{"compound": "SnSi3", "space_group": "P3m1", "system": "(11-20) surface, 4.0 Å film, hydrogen-capped", "method": "LAK", "electron affinity [eV]": 2.44}
{"compound": "1T-HfSe2", "space_group": "P-3m1", "system": "sheet, 3 layers", "method": "PBE+D3(BJ)", "mean electron effective mass [m_e]": 0.33}
{"compound": "TaNbO5", "space_group": "Pmn21", "system": "(100) surface, 5.7 Å film", "method": "LDA", "ionization energy [eV]": 6.40}
{"compound": "RuO₂ (ruthenium oxide)", "space_group": "P4₂/mnm", "system": "neutral H interstitial, 24-atom supercell, O-rich conditions", "method": "PBE", "remark": "doubtful: it includes the strain energy of another functional's geometry", "formation energy [eV]": 0.01}
{"compound": "SnCuO₂ (tin copper oxide)", "space_group": "P4mm", "system": "ultrathin sheet, 2-layer stack", "method": "rVV10", "cleavage energy [J/m2]": 0.41}
{"compound": "InGa₃Te₄ (indium gallium telluride)", "space_group": "P3m1", "method": "PBE+D3(BJ)", "lattice constant a [Å]": 4.125, "lattice constant c [Å]": 16.89}
{"compound": "Sb₂Se₃", "space_group": "Pnma", "system": "ultrathin sheet, 2-layer stack", "method": "PBE+D3(BJ)", "mean distance to the nearest neighbour [Å]": 2.674, "height between the outermost atoms [Å]": 11.23, "mean spacing of the layers [Å]": 5.966}
{"compound": "wurtzite AlAs", "method": "r2SCAN", "calculated widest gap near the Fermi level [eV]": 2.135, "calculated gap between filled and empty levels [eV]": 2.135, "measured": "AlAs (cubic, F-43m): band gap = 2.16 eV (indirect)"}
{"compound": "Hf₃ZrCN₃", "space_group": "I4mm", "system": "neutral N vacancy (next to 4 Hf and 2 Zr), 32-atom host supercell", "method": "PBE", "density of states within about 0.4 eV of the Fermi level [states/eV per atom]": 0.296}
{"compound": "CdSnAs₂ (cadmium tin arsenide)", "space_group": "R3̄m", "system": "(112̄0) face, 4.0 Å thick", "method": "optB88-vdW", "electron affinity [eV]": 4.08, "measured": "CdSnAs2 (I-42d): electron affinity = 4.9 eV"}
{"compound": "ω-Ti", "method": "PBEsol", "density of states within about 0.2 eV of the Fermi level [states/eV per atom]": 1.003}
{"compound": "ScInN₂ (scandium indium nitride)", "space_group": "C2/m", "method": "r2SCAN", "lattice constant a [Å]": 10.74, "lattice constant b [Å]": 3.245, "lattice constant c [Å]": 5.593, "density [g/cm³]": 6.486, "mean distance to the nearest neighbour [Å]": 2.264, "β of the conventional cell [°]": 99.35}
{"compound": "theta-Al2O3", "space_group": "C2/m", "system": "(100) surface, 17.4 Å film", "method": "RPBE", "ionization energy [eV]": 6.69}
{"compound": "Mg₃Zn₂O₅ (magnesium zinc oxide)", "space_group": "I4/mmm", "system": "(110) face, 4.3 Å thick", "method": "r2SCAN", "electron affinity [eV]": 2.70}
{"compound": "zinc-blende SiGe", "space_group": "F-43m", "method": "PET-OMAD-S (machine-learned potential)", "bulk modulus [GPa]": 77}
{"compound": "lonsdaleite (C)", "space_group": "P6₃/mmc", "system": "neutral H interstitial, 72-atom supercell, referenced to the pure elements", "method": "r2SCAN+rVV10", "remark": "doubtful: it includes the strain energy of another functional's geometry", "formation energy [eV]": 5.20}
{"compound": "intermetallic AuBi₂", "space_group": "Fm3̄m", "system": "(111) face, 12.3 Å thick", "method": "r2SCAN+D4", "work function [eV]": 4.11}
{"compound": "L10 NiFe", "space_group": "P4/mmm", "system": "(101) face, 16.5 Å thick", "method": "PBE", "density of states within about 0.2 eV of the Fermi level [states/eV per atom]": 0.779, "spin polarisation near the Fermi level [%]": -57.45, "largest spin moment on one atom [μB]": 2.810}
{"compound": "2H-NbS₂", "method": "LDA", "density of states within about 0.2 eV of the Fermi level [states/eV per atom]": 0.922}
{"compound": "Ga₃AlPAs₃", "space_group": "Pm", "system": "neutral Al vacancy, 32-atom host supercell", "method": "PBEsol", "mean outward shift of the defect site's first shell of neighbours [Å]": -0.228, "largest shift of a host atom [Å]": 0.280}
{"compound": "SrCaPbSnO₆", "space_group": "Cm", "method": "GW (G0W0 from PBE)", "calculated band gap [eV]": 1.66}
{"compound": "W₂Se₃Te", "space_group": "Pmc2₁", "method": "PET-OMat-S+D3(BJ) (machine-learned potential)", "bulk modulus [GPa]": 52}
{"compound": "LiNbO₃ (lithium niobium oxide)", "system": "film, in (101̄1) orientation,, ~9 Å thick", "method": "HSE06@PBE", "calculated smallest direct gap [eV]": 5.601}
{"compound": "Cs₂S₃ (cesium sulfide)", "space_group": "Cmc2₁", "system": "(100) face, 15.1 Å thick", "method": "PET-MAD-S 1.6 (machine-learned potential)", "surface energy [J/m2]": 0.20}
{"compound": "intermetallic AuCuSn₂", "space_group": "P3̄m1", "method": "PET-OMAD-S (machine-learned potential)", "volume [Å³/atom]": 20.3}
{"compound": "W₂S₃Se", "space_group": "Cm", "system": "ultrathin sheet, 2-layer stack", "method": "rev-vdW-DF2", "calculated smallest direct gap [eV]": 1.459}
{"compound": "CdAsP", "space_group": "I2₁2₁2₁", "method": "PBEsol", "density [g/cm³]": 5.244, "mean distance to the nearest neighbour [Å]": 2.417, "lattice constant a [Å]": 4.548, "lattice constant b [Å]": 7.530, "lattice constant c [Å]": 8.075, "mean distance from As to its 4 nearest neighbours [Å]": 2.517}
{"compound": "Nb4CN3", "space_group": "Cm", "system": "neutral Nb vacancy (next to 1 C and 5 N), 24-atom cell", "method": "PBE", "mean outward shift of the defect site's first shell of neighbours [Å]": 0.150, "largest shift of a host atom [Å]": 0.187}
{"compound": "InGaAl₂O₆ (indium gallium aluminum oxide)", "space_group": "R3", "system": "N replacing O (site 1 of 2), 16.7% N substitution", "method": "PBE+D3(BJ)", "net spin moment of the cell [μB]": 1, "largest spin moment on one atom [μB]": 0.629}
{"compound": "Ta₂Nb₂BC", "space_group": "P3̄m1", "system": "(101̄0) face, 5.4 Å thick", "method": "rev-vdW-DF2", "remark": "doubtful: it includes the strain energy of another functional's geometry", "surface energy [J/m2]": 2.72}
{"compound": "HfZrS₄ (hafnium zirconium sulfide)", "space_group": "C2/m", "system": "Nb replacing Hf, 1 out of 6", "method": "PBE+D3(BJ)", "remark": "doubtful", "net spin moment of the cell [μB]": 0.107, "largest spin moment on one atom [μB]": 0.044}
{"compound": "Gd₃InN (gadolinium indium nitride)", "space_group": "Pm3̄m", "method": "PBEsol", "remark": "doubtful", "density of states within about 0.4 eV of the Fermi level [states/eV per atom]": 0.995, "spin polarisation near the Fermi level [%]": -61.00}